GaAl2B3N3P3 in P-62m by r2SCAN+rVV10 -> alloy formation enthalpy from the P-6m2 parent compounds AlBNP and GaBNP -1.136 meV atom⁻¹
Ga2AlB3N3P3 in P-62m by PBEsol+D3(BJ) -> alloy formation enthalpy from the P-6m2 parent compounds AlBNP and GaBNP -4.881 meV atom⁻¹